Computed values

[PET-MAD-S 1.6 (machine-learned potential)] NaTl2AlF6 (Fm-3m): aggregate compressional wave velocity V_P = 3.490 km/s, aggregate shear-wave velocity V_S = 1.816 km/s, Debye temperature from elastic wave velocities = 249.4 K
[MACE-MPA-0 (machine-learned potential)] cubic Al2IrV (Fm-3m): aggregate compressional wave velocity V_P = 5.461 km/s, aggregate shear-wave velocity V_S = 2.929 km/s, Debye temperature from elastic wave velocities = 406.6 K
[SevenNet-l3i5 (machine-learned potential)] cubic MnRh2Sc (Fm-3m): aggregate compressional wave velocity V_P = 4.913 km/s, aggregate shear-wave velocity V_S = 2.144 km/s, Debye temperature from elastic wave velocities = 289.0 K
[GAM] Be2Si2AsP3 (C2): aggregate compressional wave velocity V_P = 7.955 km/s, aggregate shear-wave velocity V_S = 4.964 km/s, Debye temperature from elastic wave velocities = 629.8 K